Computed values

| Compound | Space group | Case | Theory | Cell volume per atom [Å³/atom] |
|---|---|---|---|---|
| Eu$_2$Pd$_5$Ge$_4$ | Cmce | - | PBE+U | 20.3 |
| HfAg$_5$Sn$_2$ | Pmm2 | - | MACE-MPA-0 (machine-learned potential) | 19.7 |
| IrPt$_2$PdSi$_4$ | Pm | -1% isotropic strain within the (001) plane | r²SCAN | 14.6 |
| TiWO$_5$ | I4mm | at p = 4 GPa | r²SCAN | 16.9 |